Computed values

compound	symmetry	case	method	result
Rh3NiGa2	P2/m	on the lattice of Rh3PtGa2	HSE06 hybrid DFT	density of states within about 0.2 eV of the Fermi level 0.342 states/eV per atom; spin polarisation near the Fermi level -13.39 %; largest spin moment on one atom 1.336 μB
hexagonal Sc3NiGa3Si2	P-62m	-	HSE06 hybrid DFT	density of states within about 0.2 eV of the Fermi level 0.342 states/eV per atom
rhombohedral Au2PtZn4	R-3m	-	HSE06 hybrid DFT	density of states within about 0.2 eV of the Fermi level 0.181 states/eV per atom
orthorhombic CoBiTe	Pmn21	-	WC	density of states within about 0.2 eV of the Fermi level 0.440 states/eV per atom
tetragonal TaVSi2P2	P4mm	lattice fixed to that of TaVSi2As2	HSE06 hybrid DFT	density of states within about 0.2 eV of the Fermi level 0.171 states/eV per atom
gamma-TiCu	P4/nmm	+3% shear, axes [100] and [001]	HISS	density of states within about 0.2 eV of the Fermi level 0.399 states/eV per atom; mean Fermi velocity 4.993 10⁵ m/s; energy relative to the unstrained cell 2.985 meV/atom; shear stress 2.465 GPa
Sc3ZnAl2	P4/mmm	+3% biaxial strain in the (110) plane	HSE06 hybrid DFT	density of states within about 0.2 eV of the Fermi level 0.419 states/eV per atom; energy relative to the unstrained cell 19.40 meV/atom; mean in-plane stress, positive in tension 5.126 GPa
trigonal HfSnS2Te2	P-3m1	-	optB88-vdW	density of states within about 0.2 eV of the Fermi level 0.208 states/eV per atom